First-principles data

1. Mo2NiAl5 (space group P4/mmm), neutral Ni-on-Al antisite (next to 8 Al and 4 Mo), 32-atom cell: LDA electronic density of states near the Fermi level (within about 0.4 eV) 0.753 states/eV per atom
2. (010) CoRhAs₂ surface (space group P2₁/m), t_film = 3.5 Å: r2SCAN work function Φ 5.1 eV
3. IrPt8 (space group I4/mmm), (110) surface, 5.9 Å film: HSE06 work function Φ 5.7 eV
4. MnZnSnSe₄ (space group Imma), point defect Seᵢ⁰, 28-atom simulation cell: r2SCAN electronic density of states near the Fermi level (within about 0.4 eV) 0.220 states/eV per atom, degree of spin polarisation around EF 35.42 %, cell spin magnetic moment 18.84 μ_B, largest on-site spin moment 4.403 μ_B
5. Cu₂InO₄ (space group I4₁/a): HSE06 largest on-site spin moment 0.643 μ_B
6. Nb8As3P5 (space group Cmm2), neutral P-on-As antisite (site 1 of 2), 32-atom cell: HSE12s electronic density of states near the Fermi level (within about 0.4 eV) 0.173 states/eV per atom
7. Pb₂GeBr₆ (space group P3̄1m), point defect Sn_Pb, 1 out of 6: rVV10 ΔE_sub 0.4 eV
8. SrCa₈Mg₄ (space group C2/m), point defect Ta_Ca (14-fold site), 1 out of 16: r2SCAN ΔE_sub 3.8 eV
9. Hf₄InC₂Sb, (112̄0) surface slab, film thickness ~8 Å, plane indexed on the ordered lattice, As replacing the outermost Sb atoms: HSE06 work function Φ 3.7 eV
10. La₂Pd (space group R3̄m): PBEsol mean atomic volume 30 Å3/atom
11. CaCo2P2, (100) film, about 8 Å thick (on the ordered crystal's own axes), with Ba for the outermost Ca: LDA theoretical Eg 0.0 eV
12. YRu2Zn2C (space group P4/mmm), neutral Zn interstitial, 24-atom cell, from the pure elements: r2SCAN E_f 2.6 eV
13. SbAs2Se6 (space group C2/c): r2SCAN electronic density of states near the Fermi level (within about 0.4 eV) 0.273 states/eV per atom
14. Hf₂ZrNi₂Si₃ (space group C2/m): WC (remark: doubtful: it includes the strain energy of another functional's geometry) enthalpy of formation -1.0 eV/atom
15. TiNb₂Ru₄Al (space group R3̄m), point defect Cᵢ⁰, 32-atom simulation cell: r2SCAN maximum displacement of a host atom from its unrelaxed position 0.383 Å
16. strontium pyroantimonate weberite, point defect V_Sb⁰ (site 1 of 2), 44-atom supercell, referenced to the pure elements: PBEsol E_f 14.1 eV
17. CsHg₂TlTe₃Se (space group P1): PET-MAD-S 1.6+D3(BJ) (machine-learned potential) bulk modulus B0 14 GPa
18. Pt₃Cu₄ (space group C2/m): r2SCAN+SOC electronic density of states near the Fermi level (within about 0.2 eV) 0.556 states/eV per atom
19. TaMo₈ (space group I4/mmm): TM (remark: doubtful: it includes the strain energy of another functional's geometry) enthalpy of formation -0.1 eV/atom
20. (112̄0) CrWCN surface (space group P3m1), t_film = 4.2 Å: PBEsol mean nearest-neighbor separation 1.957 Å, separation of the film's two opposite outermost atomic planes 2.675 Å, shortest nearest-neighbor distance 1.896 Å
21. Hf₂Zr₃CrN₆ (space group P3̄m1): PBEsol electronic density of states near the Fermi level (within about 0.4 eV) 0.292 states/eV per atom, degree of spin polarisation around EF -16.23 %, largest on-site spin moment 1.752 μ_B
22. IrRh6Pd (space group P4/mmm): HSEsol electronic density of states near the Fermi level (within about 0.4 eV) 0.854 states/eV per atom
23. Ag₂Bi₂ZrO₄Se₂ (space group I4/mmm): r2SCAN lattice parameter a 3.832 Å, c-axis lattice parameter 24.93 Å, mass per unit volume 8.592 g/cm^3, mean nearest-neighbor separation 2.455 Å, Ag–neighbour distance averaged over the 8 closest atoms 2.742 Å
24. TaTi2O6 (space group P42/mnm), (001) surface, 17.9 Å film: PBEsol VBM depth below vacuum 3.8 eV